Computed values

B3LYP-D4/C-PCM predicts that the third transition state in the aqueous cleavage of the Ge-Si bond of Ge(SiH3)(OH)2-SiH3 (a cluster model of SiGe) by HF2⁻ (6 further explicit waters, etchant at 1 mol/L, associative path; at this point: 2 H transfers) has a Ge–Si(leaving group) distance of 5.744 angstrom and a modulus of the imaginary frequency ω$_{i}$ of 692 cm-1.